DFT results

We ran r2SCAN on antipolar orthorhombic Pbca ZrO₂ with a gallium cation fraction of 12.5% and a compensating oxygen-vacancy concentration of 3.12% of O sites (clamped to the polar phase's (001) plane at -2% biaxial strain, in its own lowest orientation, one quasi-random Zr28Ga4O62 cell) (remark: not checked against measurements) and found that its calculated band gap (counting any defect levels) is 4.10 eV. We ran HSE06 on r²SCAN geometries on an O atom (bonded to 3 Ga and 1 Zn; 3.90 Å from the defect) at interstitial H (charge +1; as a hydroxyl; nearest metals Ga at 2.4 Å, Ga at 2.5 Å, Ga at 2.7 Å, Ga at 3.1 Å and Ga at 3.4 Å) in amorphous GaZnO_x (Ga/Zn = 5/1) (remark: such values missed their lab check; a learned potential made the glass; includes a lasting rearrangement of the glass) and found that its quadrupole coupling C_Q of ¹⁷O is 3.78 MHz.